First-principles data

formula; case; functional; remark; E(Mg_Cu + V_Cu pair) − E(most stable Mg state there) [eV]; energy of the Mg interstitial/interstitialcy relative to the lowest-energy Mg configuration there [eV]
Mg diffusion along the coincidence-site-lattice interface between Cu(111) and Al-terminated α-Al2O3(0001); 13:4 surface unit cells, twist angle 13.9°, in-plane strain in Al2O3 of -4.2% and -4.2%; PBEsol; "the same calculation in r2SCAN missed its lab check; an idealized interface; metastable, as the host can rebuild around the defect; the cell's two interfaces act on each other across the thin layer"; 0.11; 0.64